First-principles data

DFT (r2SCAN) predicts that a Li_i (q = 0) center in orthorhombic B4NP3 (#25) (supercell of 32 atoms) has a computed largest energy gap near the Fermi level of 0.936 eV and a computed highest occupied to lowest unoccupied eigenvalue gap of 0.000 eV.
PBE+D3(BJ) gives a 2D sheet of rhombohedral gallium(II) sulfide (GaS) (#166) (3-layer) an electron affinity χ of 4.0 eV.
PET-MAD-S 1.6 (machine-learned potential) gives a (11-20) slab of trigonal ordered AlAs0.5Sb0.5 (#156) (10.4 Å thick) a surface energy σ of 0.6 J m-2.
PW91 predicts that orthorhombic YHfZr2 (#25) has a density of states within about 0.4 eV of the Fermi energy of 1.097 states/eV per atom.
revPBE+D3(BJ) predicts that a (11-20) slab of rhombohedral In2Al3P3As2 (#160) (4.0 Å thick) has an ionization energy of 5.5 eV.
DFT (PBE) predicts that hexagonal Li3Ag (#194) has a density of states within about 0.4 eV of the Fermi energy of 0.369 states/eV per atom.
vdW-DF-cx gives a Te_As center in a sheet of WAsBr (+2% in-plane biaxial strain, 1 in 12 substituted) (remark: doubtful: it includes the strain energy of another functional's geometry) an energy of substitution of 0.0 eV.
PBE0@PBE predicts that a sheet of InGaSeTe (remark: doubtful) has an electron affinity χ of 3.6 eV.
When SnO2 (P42/mnm) is measured, a = 4.737, c = 3.186 Å (rutile, low temperature). DFT (PBEsol) gives cassiterite (tin dioxide) a length of lattice vector a of 4.769 Å and a lattice constant c of 3.212 Å.
DFT (PBE) predicts that tetragonal SrPbTi2O6 (#99) has a length of lattice vector a of 5.530 Å and a lattice constant c of 4.221 Å.
DFT (PBEsol) gives a (100) slab of matlockite-type SrFBr (#129) (6.3 Å thick) a surface energy σ of 0.5 J m-2.
PET-OMat-S (machine-learned potential) gives a (001) slab of monoclinic Ta3GeSi5 (#5) (13.3 Å thick) a surface energy σ of 2.0 J m-2.